| crystal | symmetry | method | result |
|---|---|---|---|
| Al2 As1 Sb1 | P3m1 | LDA | stiffness matrix element C13 30.42 GPa; stiffness matrix element C33 135.1 GPa; stiffness matrix element C44 28.44 GPa; VRH Poisson's ratio 0.264; calculated Vickers hardness (empirical relation) 5.350 GPa; polycrystalline longitudinal sound velocity 5.183 km s⁻¹ |
| Al2 As1 P1 | R3m | PBEsol | stiffness matrix element C13 39.17 GPa; stiffness matrix element C33 148.9 GPa; stiffness matrix element C44 37.16 GPa; VRH Poisson's ratio 0.265; calculated Vickers hardness (empirical relation) 6.366 GPa; polycrystalline longitudinal sound velocity 6.621 km s⁻¹ |
| Hf3 N8 Si3 | P-6 | PBE | stiffness matrix element C13 94.56 GPa; stiffness matrix element C33 309.7 GPa; stiffness matrix element C44 33.43 GPa; VRH Poisson's ratio 0.374; polycrystalline longitudinal sound velocity 5.872 km s⁻¹; transverse elastic wave velocity in the polycrystal 2.637 km s⁻¹ |